Simulation summary

Formula; Space group; Case; Method; Remark; Result; measured
MgCu4Zn; F-43m; -; PBEsol; -; volume 13.2 Å^3/atom; -
Nb3ZrS5Te3; P3m1, #156; -; r2SCAN; -; near-Fermi-level density of states (DOS, window half-width ≈ 0.4 eV) 0.566 states/eV per atom; -
LaIrP; I41md; -; r2SCAN; -; volume 20.6 Å^3/atom; -
ZnWO4; I41/a, #88; -; DD-RSH-CAM; -; theoretical lowest direct bandgap 4.830 eV; -
NaLaOsH6; F-43m, #216; -; PET-MAD-S 1.6 (machine-learned potential); without LO-TO splitting; highest-frequency Γ mode without LO–TO splitting 1980 cm⁻¹; -
Pd3In; Pm-3m, #221; +1% uniaxial strain parallel to [001]; mBEEF; -; volume 15.8 Å^3/atom; -
InBrCl2; P1, #1; -; r2SCAN+D3(BJ); -; theoretical band-gap energy 3.59 eV; -
RuIrGeSi; Cmmm; -; SevenNet-l3i5 (machine-learned potential); -; softest optical mode frequency at q = 0 (negative if unstable) -47.10 cm⁻¹; -
InB4P5; R3m, #160; -; r2SCAN+SOC; -; formation energy per atom -0.24 eV atom⁻¹; -
tetragonal BiOCl; P4/nmm, #129; -; rev-vdW-DF2; -; formation energy per atom -1.46 eV atom⁻¹; formation enthalpy -87.7 kcal/mol (298 K)
t-ZrO2; -; (100) biaxial strain, ε = +1%; HSE06; -; theoretical band-gap energy 5.69 eV; unstrained ZrO2 (tetragonal, P42/nmc): band gap 5.8 eV
NaIn3P2Te2; P-4m2; -2% biaxial strain in the (001) plane; r2SCAN+rVV10; -; theoretical band-gap energy 0.69 eV; -
ordered Ga0.5Al0.5Sb; R3m, #160; -; LDA; -; volume 28.0 Å^3/atom; -
NbAu3; P4/nmm, #129; -; HISS; -; near-Fermi-level density of states (DOS, window half-width ≈ 0.2 eV) 0.446 states/eV per atom; -
Ti2NbAu; Fm-3m, #225; -; r2SCAN+SOC; -; "near-Fermi-level density of states (DOS, window half-width ≈ 0.2 eV) 0.613 states/eV per atom; mean Fermi velocity ⟨vF⟩ 2.710 10⁵ m/s"; -
Ga3TeSe2; Cm, #8; (001) biaxial strain, ε = +0.5%; PET-OMAD-S+D3(BJ) (machine-learned potential); without LO-TO splitting; highest-frequency Γ mode without LO–TO splitting 298 cm⁻¹; -
2H-WS2; P63/mmc; +0.75% uniaxial strain along [11-20]; r2SCAN+D3(BJ); -; theoretical band-gap energy 1.11 eV; unstrained WS2 (layer-type, P63/mmc): band gap 1.35 eV
As2Se3; P-3m1, #164; -; HSE03; -; theoretical band-gap energy 0.80 eV; As2Se3 (phase not stated): optical gap 1.78 eV (single crystal, 298 K, photon energy where absorption coefficient is 100 cm-1)
L10 PtMn; -; -; r2SCAN; doubtful: the run may have ended in a false, metastable or unconverged electronic or spin state; "cell parameter a 2.841 Å; cell parameter along the c axis 3.660 Å"; a = 2.83 Å (β', CuAu I type (L1_0), primitive tetragonal cell)
BiTlF6; R-3, #148; (10-10) biaxial strain, ε = -1.2%; r2SCAN; -; "softest optical mode frequency at q = 0 (negative if unstable) 53.84 cm⁻¹; average ε∞ 2.901; zero-frequency electronic refractive index (directional average) 1.703"; -
KLaSTe; R3m, #160; -; PBEsol; -; "average ε∞ 5.894; zero-frequency electronic refractive index (directional average) 2.428; birefringence Δn (ne − no) -0.421"; -
RuPtO4; Cmmm, #65; -; HSE06; "doubtful: the run may have ended in a false, metastable or unconverged electronic or spin state; without LO-TO splitting"; highest-frequency Γ mode without LO–TO splitting 776 cm⁻¹; -
chalcopyrite Ga0.5Al0.5As; -; -; PBEsol; -; "softest optical mode frequency at q = 0 (negative if unstable) 80.14 cm⁻¹; lattice thermal conductivity (κxx + κyy + κzz)/3 at 300 K 33.25 W/mK; 300 K lattice thermal conductivity (LTC) transverse to the c axis 33.29 W/mK; direction-averaged lattice contribution to the thermal conductivity at 300 K with every element isotopically pure 33.58 W/mK"; Ga0.5Al0.5As (alloy, F-43m): thermal conductivity 11 W/(m K) (alloy)
CrRh4; I4/mmm, #139; -; r2SCAN; -; softest optical mode frequency at q = 0 (negative if unstable) 102.6 cm⁻¹; -
ordered Cd0.8Zn0.2S0.6Se0.4; R3m, #160; -; TM; -; volume 25.2 Å^3/atom; -
B2PSb; R3m, #160; +1% uniaxial strain parallel to [0001]; HSE06; -; theoretical lowest direct bandgap 1.753 eV; -
Al2BP3; P3m1, #156; +3% uniaxial strain parallel to [0001]; PBEsol; without LO-TO splitting; highest-frequency Γ mode without LO–TO splitting 673 cm⁻¹; -
ordered NdNiGe0.5Si0.5; P-6m2, #187; -; HSE06; -; "near-Fermi-level density of states (DOS, window half-width ≈ 0.2 eV) 0.516 states/eV per atom; spin polarization P close to the Fermi level -53.00 %; largest single-site spin moment (m_max) 3.068 μB"; -
Rb4OBrI; I4mm; -; r2SCAN; doubtful; hole effective mass mh* harmonically averaged over directions 1.347 m_e; -
ScMoV4; F-43m; -; HISS; -; volume 14.8 Å^3/atom; -
ordered Hg0.8Zn0.2S; I-4m2, #119; -; Stillinger-Weber (force field); -; volume 24.0 Å^3/atom; -
ordered Sn0.5Si0.5O2; Cmmm, #65; +2% uniaxial strain parallel to [001]; r2SCAN; -; theoretical band-gap energy 2.89 eV; -